Computed values

Q: What does DFT-LDA give for TiTaGe2Si2 (space group No. 5)?
A: The D(E) averaged from about 0.2 eV below to about 0.2 eV above E_F is 0.285 states/eV per atom.

Task: estimate the PET-OMat-S (machine-learned potential) result for a substitutional Se impurity at the P site (next to 4 Al) in ordered Ga0.2Al0.8P (space group No. 82) (on 1 of 15 sublattice sites).
Answer: substitutional energy -0.03 eV

Q: What does GGA-PBEsol give for a film, in (010) orientation, of Mg-Al compound MgAl5 (~7 Å thick ({110} of the parent cubic lattice), outermost Al replaced by In)?
A: The D(E) averaged from about 0.2 eV below to about 0.2 eV above E_F is 0.446 states/eV per atom.

Q: What does PBE+D3(BJ) give for the (101) face of copper monoxide (CuO) (space group No. 131) (10.1-Å-thick slab) (remark: doubtful: it includes the strain energy of another functional's geometry)?
A: The specific surface energy is 0.96 J/m^2.

Task: estimate the RPBE result for a film, in (11-20) orientation, of lanthanum lutetium oxide (LaLuO3) (approximately 8 Å thick, indexed in the ordered unit cell, with Y on the outermost La sites).
Answer: E_vac − E_CBM 1.74 eV

Task: estimate the PBE0@PBE result for a 2D form of Hf2ZrS2Se4 (space group No. 8) (2 layers thick).
Answer: calculated min. direct gap 2.126 eV

Task: estimate the rSCAN result for O substituting for C (next to 5 Ta) in Ta3NbC4 (space group P-6m2) (1 in 16) (remark: doubtful: it includes the strain energy of another functional's geometry).
Answer: substitutional energy -1.71 eV

Q: What does LAK give for a neutral Ge vacancy in ordered Mg2Si0.5Ge0.5 (space group No. 123) (24 atoms per supercell) (remark: doubtful: the moment doesn't fit the electron count, so bands are partly filled on this k-mesh)?
A: The net magnetic moment of the simulation cell (spin only) is 0.815 μ_B and the largest single-site spin moment (m_max) is 0.015 μ_B.